compound; symmetry; system; theory; result
CsCl-type NiAl bicrystal with P-for-Ni substitution at its Σ5 (310)[001] symmetric tilt boundary; -; solute coverage 1.29 atoms/nm²; r2SCAN; "smallest distance between an phosphorus atom and any nickel atom 2.14 Å; smallest distance between an phosphorus atom and any aluminum atom 2.34 Å; GB expansion along the plane normal, referenced to the clean GB 0.09 Å"
NiSi; Pnma; interstitial P, most stable site, P takes a site of Ni and pushes that atom out, P next to 3 Ni and 4 Si, host Ni displaced off the lattice sites; r2SCAN; "closest P-Ni contact 2.14 Å; closest P-Si contact 2.22 Å; distance from P to the nearest ideal Ni lattice site (vacant) 0.54 Å"